DFT results

CrPaOsO6 in P-31c by r2SCAN+U -> formation energy per atom -2.38 eV atom⁻¹
potassium sodium palladium chloride KNaPdCl6 in P312 by r2SCAN+rVV10 -> mean Bader charge on potassium atoms 0.88 e, mean Bader charge on sodium atoms 0.88 e, mean Bader charge on palladium atoms 1.08 e, mean Bader charge on chlorine atoms -0.47 e
Ti2Ir3Pt3 intermetallic in Pmmm by r²SCAN -> imaginary part of the dielectric constant due to interband transitions at 0.5 eV 18, imaginary part of the dielectric constant due to interband transitions at 0.75 eV 20, imaginary part of the dielectric constant due to interband transitions at 1 eV 30, imaginary part of the dielectric constant due to interband transitions at 1.25 eV 34, imaginary part of the dielectric constant due to interband transitions at 1.5 eV 27, imaginary part of the dielectric constant due to interband transitions at 2 eV 48
CaGeSe2 in Pmn2_1 by r2SCAN+rVV10 -> bulk modulus B 50 GPa